| Compound | Case | Functional | Remark | Result |
|---|---|---|---|---|
| clean (110) facet of W | tetrakis(ethylmethylamido)hafnium adsorbed on a full inhibitor layer of ethanol (bound by EtOH → C2H5O* + ½ H2; 6.7 per nm²), 1.48 nm² cell | r2SCAN+rVV10 | - | min. d(H···H) between adsorbate and inhibitor 2.23 Å; elevation of the precursor's Hf above the highest non-hydrogen atom of the undisturbed layer 3.7 Å; Bader charge of the adsorbate 0.01 e |
| otherwise H-covered Si(001)-2×1 | reaction BH3(g) → BH2* + H* (dissociative adsorption; BH2 goes to the Ge atom and H to the Si atom) at the two atoms of one dimer (bare Si and bare Ge), 2.36 nm² cell | ωB97M-V//r2SCAN+rVV10 with a CCSD(T) cluster correction | r2SCAN+rVV10 missed its lab check on barriers; other bonds change too | reverse barrier height Eb,rev 0.18 eV |
| hydroxylated monoclinic-phase HfO2 (-111), OH site density 2.3 per nm² terminal plus 2.3 per nm² bridging | reaction O-Hf(NEtMe)3* + O3 → O-Hf(NEtMe)2(NMeCHMe-OOOH)* (oxidant's insertion; following O-H* + Hf(NEtMe)4 → O-Hf(NEtMe)3* + HNEtMe; the grafted Hf is bonded to two O of the surface), 1.31 nm² cell | r2SCAN+rVV10 | - | r(C-O), bond formed, in the product geometry 1.46 Å; r(H-O), bond formed, in the product geometry 0.99 Å |
| the Σ41 (910)[001] symmetric tilt grain boundary in fcc Rh | - | LAK + Landauer transport | the same calculation in r2SCAN missed its lab check | specific resistance (resistance × area) 0.196 fΩ m²; mean probability of electron backscattering at the interface 32.0 %; G/A (Landauer) 1.630 ×10¹⁵ S/m² |